DFT results

Compound & Case & Theory & Remark & NQCC C_Q for ¹⁷O [MHz] & Asymmetry parameter of the nuclear quadrupole interaction \\
\hline
amorphous InGaZnO4 generated with a cooling rate of 3 K/ps & O atom (bonded to 1 In and 2 Ga; 3.12 Å from the defect) at an O vacancy (charge 0; the missing O was bonded to 1 In and 2 Ga; nearest metals Ga at 1.7 Å, In at 1.9 Å, Ga at 2.4 Å, In at 3.3 Å and Ga at 3.4 Å) & r²SCAN & such values missed their lab check; a learned potential made the glass & 5.59 & 0.36 \\